Relaxed structures from a DFT study of Se on P's site at the In core of the 90° Shockley partial in InP (F-43m)

They can include metastable forms and reference structures, such as a clean host or a free molecule. Learned potentials proposed many of the starting structures, and made any amorphous part.

The defect in the dipole's cell (In288P287Se, charge +3), relaxed in r2SCAN:
576
Lattice="20.4103 -20.5032 0.021 22.9027 20.5032 -0.0398 0 0 16.707" pbc="T T T"
P 11.416 -10.677 0.018
In 13.841 -9.819 0.007
In 28.278 -9.815 0.002
P 21.139 -7.262 0.006
P 28.303 -7.264 0.007
P 13.895 -7.227 0.005
In 8.935 -6.408 0.017
In 23.549 -6.395 0.004
In 30.702 -6.424 0.026
P 16.498 -3.852 0.03
P 30.781 -3.861 0.011
P 37.691 -3.926 -0.002
P 23.695 -3.836 0.001
In 18.959 -2.982 0.016
In 26.104 -2.957 -0.006
P 19.337 -0.444 0.026
In 21.757 0.446 -0.006
P 36.878 2.935 -0.01
P 22.067 2.991 -0.001
In 17.389 3.913 0.001
In 24.489 3.865 -0.008
P 17.439 6.45 0.01
P 24.595 6.419 -0.004
P 31.881 6.355 0.037
In 34.305 7.236 -0.01
In 19.835 7.287 -0.002
In 27.016 7.257 0
P 12.649 9.807 -0.012
P 19.837 9.834 0.005
P 27.046 9.819 -0.008
In 15.045 10.64 0.034
In 22.232 10.69 -0.01
In 29.463 10.663 0.005
P 22.173 13.247 -0.018
P 29.428 13.231 -0.023
In 17.391 14.031 -0.004
In 24.574 14.092 -0.028
In 19.634 17.495 -0.036
In 11.168 -2.86 0.059
In 31.866 3.774 0.112
P 15.004 13.184 0.09
In 14.563 0.61 0.227
In 33.184 -3.084 0.289
P 33.934 -0.613 0.9
In 12.036 0.672 1.416
P 36.007 -0.628 1.739
P 12.733 -3.692 1.962
P 30.049 -0.497 2.006
In 25.386 0.448 1.995
In 40.845 0.448 2.035
P 11.448 3.092 1.977
In 6.75 3.912 1.995
In 13.816 3.991 2.041
In 9.072 7.284 2.041
In 23.217 17.51 2.042
P 22.847 20.059 2.04
P 17.625 -17.506 2.085
In 20.03 -16.645 2.088
P 19.911 -14.093 2.09
P 27.088 -14.058 2.072
In 15.027 -13.275 2.095
In 22.312 -13.234 2.087
P 15.038 -10.69 2.096
P 22.285 -10.681 2.088
P 29.452 -10.683 2.087
In 31.859 -9.888 2.09
In 10.21 -9.791 2.112
In 17.465 -9.831 2.095
In 24.683 -9.815 2.089
P 31.843 -7.355 2.095
P 17.518 -7.26 2.104
P 24.721 -7.263 2.089
P 10.224 -7.195 2.095
In 19.949 -6.409 2.096
In 27.121 -6.417 2.089
In 12.648 -6.298 2.051
P 5.183 -3.85 2.092
P 27.226 -3.862 2.079
P 20.106 -3.848 2.112
In 36.512 -3.141 2.102
In 7.601 -3.012 2.125
In 22.534 -2.966 2.088
In 29.623 -3.037 2.095
In 15.279 -2.924 2.079
P 7.123 -0.463 2.065
P 22.94 -0.426 2.068
In 4.658 0.435 2.051
In 18.248 0.441 2.142
P 4.395 2.985 2.059
P 18.495 2.988 2.095
P 25.706 2.993 2.067
In 35.542 3.714 2.077
In 28.163 3.821 2.074
In 20.899 3.858 2.091
P 35.507 6.313 2.066
P 20.998 6.411 2.09
P 28.239 6.389 2.082
P 13.846 6.509 2.083
In 30.673 7.227 2.13
In 16.258 7.286 2.098
In 23.401 7.276 2.086
P 16.246 9.824 2.118
P 23.427 9.834 2.082
P 30.7 9.812 2.093
In 18.639 10.671 2.095
In 25.836 10.681 2.079
P 18.583 13.221 2.095
P 25.793 13.244 2.066
In 20.968 14.087 2.074
In 28.204 14.089 2.069
P 20.834 16.643 2.054
In 34.224 -6.533 2.225
P 15.844 -0.433 2.173
P 33.033 2.883 2.249
P 34.164 -3.997 2.411
In 32.352 0.414 2.65
P 12.049 -0.34 3.922
In 28.828 0.428 4.038
In 37.081 0.427 3.987
P 13.859 -7.184 4.149
In 11.582 -2.877 4.122
P 26.442 -0.438 4.133
P 39.564 -0.437 4.051
In 1.133 0.437 4.147
P 14.897 2.997 4.131
P 36.85 2.97 4.146
P 7.93 3.151 4.142
In 39.287 3.838 4.125
In 10.357 3.926 4.092
P 10.263 6.459 4.137
P 24.431 16.645 4.136
In 19.635 17.527 4.131
P 21.234 -17.517 4.173
In 23.621 -16.647 4.172
P 16.275 -14.104 4.177
P 23.506 -14.1 4.175
In 18.693 -13.247 4.176
In 25.891 -13.235 4.169
P 11.419 -10.688 4.191
P 18.677 -10.687 4.178
P 25.855 -10.691 4.175
In 28.251 -9.863 4.174
In 13.829 -9.778 4.17
In 21.09 -9.831 4.177
P 21.14 -7.273 4.178
P 28.248 -7.326 4.178
In 30.66 -6.586 4.19
In 16.313 -6.373 4.186
In 23.546 -6.402 4.175
In 9.011 -6.294 4.187
P 30.64 -4.066 4.167
P 37.702 -3.901 4.203
P 16.428 -3.806 4.196
P 23.689 -3.847 4.173
P 9.043 -3.677 4.17
In 3.925 -3.005 4.176
In 18.904 -2.966 4.186
In 26.095 -2.984 4.165
P 3.556 -0.452 4.162
P 19.343 -0.433 4.248
In 14.597 0.442 4.203
In 21.785 0.441 4.183
In 7.821 0.676 4.152
P 29.355 2.947 4.184
P 22.081 2.989 4.171
In 17.312 3.843 4.173
In 24.503 3.856 4.158
P 31.877 6.347 4.241
P 17.403 6.397 4.186
P 24.61 6.418 4.166
In 34.307 7.224 4.161
In 12.657 7.308 4.172
In 19.804 7.255 4.177
In 27.03 7.272 4.166
P 12.638 9.838 4.179
P 19.825 9.809 4.179
P 27.071 9.842 4.163
In 15.051 10.624 4.215
In 22.221 10.676 4.171
In 29.491 10.709 4.173
P 22.17 13.234 4.162
P 29.492 13.295 4.152
In 17.392 14.048 4.189
In 24.569 14.086 4.154
In 31.849 3.766 4.332
P 15.023 13.16 4.267
In 32.925 -3.121 4.49
P 32.25 -0.633 5.128
P 30.171 -0.63 5.95
P 36.12 -0.5 6.132
In 40.816 0.436 6.138
In 11.389 0.651 6.122
In 29.584 -3.123 6.241
In 7.632 -2.995 6.238
In 25.356 0.462 6.248
P 4.404 2.989 6.239
P 11.458 3.138 6.245
In 28.128 3.852 6.245
In 9.075 7.293 6.231
P 25.801 13.244 6.239
In 20.971 14.097 6.247
In 28.212 14.094 6.236
P 20.833 16.655 6.222
In 23.218 17.521 6.222
P 22.854 20.071 6.182
P 17.604 -17.515 6.255
In 20.018 -16.657 6.259
P 19.902 -14.101 6.266
P 27.09 -14.046 6.267
In 15.068 -13.226 6.264
In 22.305 -13.244 6.266
P 15.051 -10.656 6.252
P 22.277 -10.689 6.267
P 29.454 -10.673 6.264
In 31.856 -9.862 6.294
In 10.211 -9.791 6.278
In 17.478 -9.818 6.263
In 24.674 -9.823 6.261
P 17.529 -7.255 6.257
P 24.707 -7.273 6.266
P 31.844 -7.328 6.302
P 10.227 -7.196 6.273
In 19.956 -6.405 6.263
In 27.109 -6.446 6.268
In 12.663 -6.323 6.258
P 27.191 -3.894 6.264
P 5.208 -3.842 6.254
P 20.105 -3.85 6.259
P 12.738 -3.723 6.257
In 22.532 -2.974 6.26
In 36.505 -3.047 6.275
In 15.249 -2.91 6.301
P 7.145 -0.441 6.275
P 22.946 -0.437 6.265
In 4.679 0.441 6.256
In 18.091 0.446 6.306
P 18.476 2.984 6.263
P 25.687 3.004 6.256
In 20.891 3.847 6.253
In 35.637 3.84 6.275
In 6.753 3.926 6.28
In 13.891 3.932 6.255
P 20.997 6.405 6.262
P 28.229 6.412 6.262
P 35.556 6.401 6.251
P 13.842 6.463 6.253
In 16.25 7.275 6.278
In 23.404 7.269 6.253
In 30.66 7.254 6.306
P 16.244 9.814 6.302
P 23.432 9.83 6.256
P 30.696 9.831 6.267
In 18.64 10.66 6.268
In 25.842 10.679 6.251
P 18.593 13.208 6.267
In 34.236 -6.522 6.37
P 15.599 -0.362 6.402
P 33.218 2.94 6.43
P 34.189 -3.981 6.487
In 33.842 0.464 6.821
P 10.55 -0.496 8.187
In 29.128 0.436 8.192
In 37.359 0.404 8.163
P 21.23 -17.519 8.343
P 23.514 -14.095 8.349
In 25.89 -13.189 8.348
P 25.874 -10.646 8.349
In 13.839 -9.812 8.347
In 28.278 -9.81 8.349
P 13.893 -7.234 8.323
In 16.334 -6.399 8.347
P 16.482 -3.84 8.341
P 23.696 -3.837 8.35
In 11.29 -2.992 8.265
In 18.935 -2.98 8.349
In 26.104 -2.957 8.344
P 39.747 -0.452 8.269
P 19.344 -0.445 8.336
P 26.638 -0.43 8.262
In 1.135 0.433 8.321
In 21.759 0.447 8.327
P 36.879 2.936 8.342
P 7.946 3.039 8.337
P 22.068 2.992 8.345
P 29.39 2.976 8.311
In 24.489 3.867 8.341
In 39.291 3.853 8.318
P 24.596 6.421 8.348
P 10.262 6.487 8.325
In 34.304 7.239 8.343
In 12.67 7.286 8.349
P 12.652 9.816 8.348
P 27.049 9.824 8.346
In 22.239 10.698 8.344
P 29.434 13.239 8.333
P 22.184 13.256 8.336
In 24.585 14.104 8.329
P 24.459 16.664 8.307
In 19.636 17.496 8.318
In 23.617 -16.649 8.352
P 16.279 -14.091 8.355
In 18.697 -13.237 8.356
P 11.416 -10.677 8.371
P 18.675 -10.676 8.355
In 21.089 -9.822 8.355
P 21.137 -7.262 8.356
P 28.303 -7.26 8.357
In 8.941 -6.399 8.36
In 23.548 -6.396 8.355
In 30.702 -6.423 8.379
P 30.78 -3.86 8.364
P 37.692 -3.924 8.351
P 8.857 -3.831 8.361
In 3.964 -2.989 8.354
P 3.591 -0.438 8.367
In 8.195 0.502 8.408
P 15.018 3.12 8.361
In 17.399 3.919 8.363
In 10.299 3.965 8.365
P 31.881 6.355 8.39
P 17.446 6.456 8.366
In 19.841 7.293 8.354
In 27.017 7.261 8.352
P 19.843 9.841 8.359
In 15.049 10.645 8.392
In 29.466 10.67 8.356
P 15.006 13.188 8.445
In 17.393 14.034 8.351
In 31.865 3.775 8.465
In 33.183 -3.083 8.643
In 14.553 0.614 8.565
P 33.932 -0.612 9.254
In 12.085 0.614 9.9
P 36.006 -0.626 10.09
P 12.772 -3.748 10.288
In 25.385 0.448 10.345
P 17.629 -17.504 10.433
In 20.035 -16.645 10.435
P 19.914 -14.092 10.439
P 27.082 -14.039 10.423
In 15.028 -13.275 10.446
In 22.316 -13.236 10.438
P 15.039 -10.691 10.438
P 22.286 -10.681 10.439
P 29.448 -10.657 10.439
In 17.466 -9.829 10.445
In 24.683 -9.814 10.442
P 17.518 -7.258 10.448
P 24.72 -7.262 10.441
P 10.227 -7.194 10.446
In 19.949 -6.406 10.446
In 27.12 -6.415 10.44
In 12.663 -6.334 10.377
P 27.225 -3.859 10.431
P 20.106 -3.844 10.443
In 22.534 -2.964 10.433
In 29.621 -3.035 10.449
In 15.296 -2.918 10.404
P 30.046 -0.496 10.361
P 22.937 -0.423 10.41
In 40.857 0.451 10.373
P 4.39 2.985 10.417
P 11.44 3.049 10.41
P 18.516 2.992 10.447
P 25.707 2.994 10.417
In 35.542 3.714 10.429
In 28.163 3.822 10.425
In 6.735 3.929 10.407
In 20.913 3.864 10.442
In 13.803 3.971 10.419
P 35.507 6.313 10.418
P 21.007 6.418 10.443
P 28.24 6.39 10.434
P 13.848 6.494 10.45
In 9.059 7.315 10.405
In 23.409 7.284 10.439
P 23.435 9.842 10.436
P 30.701 9.813 10.445
In 18.64 10.672 10.449
In 25.844 10.694 10.433
P 18.586 13.222 10.448
P 25.808 13.258 10.422
In 20.971 14.09 10.428
In 28.219 14.114 10.424
P 20.839 16.646 10.406
In 23.222 17.513 10.394
P 22.862 20.063 10.363
In 31.86 -9.88 10.45
In 10.209 -9.79 10.463
P 31.844 -7.348 10.451
P 5.22 -3.823 10.453
In 36.512 -3.138 10.454
In 7.629 -2.922 10.468
P 15.912 -0.434 10.471
In 4.774 0.445 10.467
In 18.295 0.441 10.461
In 30.673 7.228 10.482
In 16.257 7.282 10.455
P 16.248 9.821 10.474
In 34.225 -6.529 10.58
P 7.233 -0.378 10.568
P 33.033 2.883 10.602
P 34.164 -3.993 10.765
In 32.35 0.415 11.004
In 11.543 -2.845 12.331
P 12.356 -0.429 12.257
In 37.084 0.428 12.336
P 39.568 -0.435 12.389
In 28.824 0.428 12.393
P 21.223 -17.516 12.526
In 23.613 -16.648 12.528
P 16.277 -14.102 12.529
P 23.504 -14.099 12.528
In 18.696 -13.247 12.526
In 25.891 -13.231 12.528
P 11.42 -10.691 12.542
P 18.678 -10.686 12.528
P 25.852 -10.686 12.53
In 28.245 -9.852 12.529
In 13.836 -9.801 12.52
In 21.092 -9.83 12.529
P 21.14 -7.27 12.529
P 28.246 -7.317 12.532
P 13.873 -7.2 12.491
In 30.659 -6.582 12.544
In 16.33 -6.386 12.54
In 23.548 -6.4 12.528
In 9.016 -6.267 12.524
P 30.639 -4.062 12.521
P 16.457 -3.815 12.518
P 23.685 -3.844 12.524
P 9.041 -3.645 12.541
In 3.923 -2.994 12.525
In 18.938 -2.961 12.527
In 26.093 -2.983 12.519
P 3.527 -0.451 12.492
P 26.436 -0.437 12.487
In 1.121 0.439 12.484
In 21.8 0.445 12.533
P 29.354 2.947 12.537
P 14.933 2.984 12.485
P 22.091 2.993 12.524
P 36.852 2.971 12.497
P 7.881 3.116 12.493
In 17.327 3.849 12.523
In 39.289 3.839 12.476
In 24.511 3.86 12.511
In 10.263 3.972 12.493
P 17.412 6.401 12.54
P 24.615 6.421 12.52
P 10.259 6.502 12.484
In 34.307 7.219 12.513
In 12.658 7.311 12.534
In 19.81 7.259 12.53
In 27.034 7.276 12.519
P 12.643 9.842 12.534
P 19.827 9.811 12.532
P 27.076 9.847 12.516
In 22.222 10.679 12.524
In 29.495 10.717 12.522
P 22.171 13.236 12.515
P 29.502 13.305 12.506
In 17.394 14.05 12.542
In 24.569 14.089 12.506
P 24.431 16.645 12.487
In 19.635 17.528 12.481
P 37.702 -3.899 12.555
P 19.36 -0.427 12.593
In 14.758 0.422 12.555
P 31.877 6.346 12.594
In 15.054 10.628 12.569
P 15.026 13.163 12.62
In 8.348 0.602 12.696
In 31.848 3.765 12.686
In 32.924 -3.119 12.844
P 32.249 -0.631 13.483
In 10.826 0.612 13.98
P 30.17 -0.629 14.304
P 36.125 -0.499 14.484
In 40.803 0.435 14.485
P 11.439 3.04 14.538
P 22.833 20.068 14.518
P 17.598 -17.515 14.609
In 20.01 -16.656 14.612
P 19.901 -14.1 14.619
P 27.081 -14.053 14.626
In 15.071 -13.229 14.62
In 22.305 -13.244 14.618
P 15.052 -10.656 14.613
P 22.277 -10.688 14.621
P 29.448 -10.661 14.618
In 31.854 -9.86 14.645
In 10.205 -9.808 14.629
In 17.483 -9.825 14.617
In 24.675 -9.824 14.618
P 17.537 -7.259 14.614
P 24.706 -7.273 14.621
P 10.202 -7.204 14.621
In 12.659 -6.48 14.616
In 19.965 -6.404 14.619
In 27.109 -6.445 14.626
P 5.189 -3.857 14.6
P 27.189 -3.893 14.62
P 20.107 -3.846 14.618
Se 12.744 -3.722 14.637
In 29.582 -3.122 14.595
In 22.537 -2.972 14.617
In 36.506 -3.046 14.627
In 7.579 -2.917 14.599
P 6.967 -0.431 14.603
P 22.938 -0.433 14.629
In 4.598 0.439 14.61
In 25.353 0.462 14.606
P 4.375 2.99 14.6
P 18.494 2.995 14.616
P 25.686 3.004 14.612
In 35.639 3.839 14.628
In 6.737 3.908 14.594
In 13.829 3.875 14.582
In 20.906 3.853 14.608
In 28.128 3.851 14.599
P 13.838 6.423 14.599
P 21.002 6.408 14.616
P 28.228 6.411 14.616
P 35.557 6.401 14.604
In 9.059 7.306 14.576
In 16.236 7.259 14.628
In 23.407 7.269 14.607
P 23.431 9.828 14.609
P 30.691 9.827 14.619
In 18.635 10.653 14.621
In 25.84 10.675 14.604
P 18.589 13.202 14.619
P 25.796 13.237 14.592
In 20.966 14.093 14.599
In 28.206 14.088 14.586
P 20.826 16.651 14.574
In 23.209 17.518 14.57
P 31.843 -7.325 14.655
In 34.236 -6.52 14.723
In 15.46 -2.863 14.651
In 18.157 0.459 14.674
In 30.659 7.25 14.658
P 16.24 9.802 14.654
P 34.189 -3.979 14.84
P 15.675 -0.337 14.792
P 33.219 2.94 14.783
In 33.845 0.464 15.174
P 10.555 -0.413 16.371
In 29.128 0.436 16.546
In 37.36 0.403 16.519
P 39.749 -0.452 16.627
P 26.638 -0.43 16.618
In 8.164 0.445 16.641
In 10.284 3.944 16.604
P 21.214 -17.517 16.702
In 23.602 -16.644 16.7
P 16.279 -14.092 16.713
P 23.509 -14.092 16.708
In 18.698 -13.239 16.711
In 25.89 -13.195 16.7
P 18.676 -10.677 16.712
P 25.874 -10.651 16.708
In 21.09 -9.822 16.709
In 16.348 -6.413 16.706
P 8.812 -3.844 16.696
In 3.939 -3.003 16.691
P 3.484 -0.464 16.703
In 1.063 0.431 16.68
P 7.938 3.001 16.655
P 29.39 2.976 16.666
P 15.006 3.112 16.694
In 39.289 3.851 16.674
P 10.255 6.472 16.654
In 12.662 7.274 16.678
P 24.438 16.65 16.659
